Calculated properties

| Compound | System | Method | Remark | Most negative segregation energy among the sites, from the most stable site in bulk Cu (negative = attractive) [eV] |
|---|---|---|---|---|
| Si at the Σ11 (113)[1-10] symmetric tilt grain boundary in fcc Cu | 1.18 solute atoms per nm² | r²SCAN | this method missed its lab check | -0.08 |